Within PET-MAD-S 1.6 (machine-learned potential), delta-titanium(II) hydride (Fm-3m) (uniaxial strain ∥ [110]: +2%) is found to have an energy relative to the unstrained cell of 0.695 meV/atom and a uniaxial stress, positive in tension of 1.648 GPa.
Within TM, Cu2Sn2Te3 (P21/c) (at 1 GPa) is found to have a calculated band gap of 0.00 eV.
AuAg<sub>4</sub>CuSn<sub>4</sub> (Pm) (under biaxial strain of -1% in the (001) plane) was studied in GGA-PBEsol, where its energy relative to the unstrained cell equals 0.813 meV/atom and its mean in-plane stress, positive in tension equals -0.456 GPa.
SmNiRuGe<sub>2</sub> (I-4m2) (at p = 3 GPa) was studied in r²SCAN, where its calculated band gap equals 0.00 eV.
YScGa2N4 (I-4m2) was studied in r²SCAN, where its hole mass (harmonic mean over directions) equals 0.531 m_e and its median energy of the optical transitions equals 5.934 eV.
Within r²SCAN, D019 Ni<sub>3</sub>In (uniaxial strain ∥ [0001]: -0.8%) is found to have a net magnetic moment of 0.21 μB/atom.
Within rVV10, TiMo<sub>2</sub>Se<sub>2</sub>Te<sub>4</sub> (P3m1) (remark: without LO-TO splitting) is found to have a highest zone-center phonon frequency of 280 cm-1.
Within HSE06+D3(BJ), Bi<sub>4</sub>Ga<sub>4</sub>Se<sub>8</sub>TeS<sub>3</sub> (Pm) is found to have a calculated smallest direct gap of 0.174 eV.
Within HSE, platinum monoboride (PtB) (I4/mmm) (+3.6% shear, axes [110] and [001]) is found to have a density of states within about 0.2 eV of the Fermi level of 0.073 states/eV per atom.
In experiments on unstrained Ga0.5In0.5P (alloy, F-43m), the band gap is 1.9 eV (298 K, direct, disordered, lattice-matched to GaAs, spectroscopic ellipsometry). Within GW (G0W0 from PBEsol), CuAu-type InGaP<sub>2</sub> (+2.4% equibiaxial strain in (001), other strain components zero) is found to have a calculated band gap of 1.27 eV.
monoclinic aluminum orthoniobate (C2/m) (+4.5% shear, axes [100] and [010]) was studied in GGA-PBEsol, where its energy relative to the unstrained cell equals 4.445 meV/atom and its shear stress equals 2.702 GPa.
Within N12, barium zirconium trisulfide (BaZrS<sub>3</sub>) (I4/mcm) is found to have a bulk modulus of 76 GPa.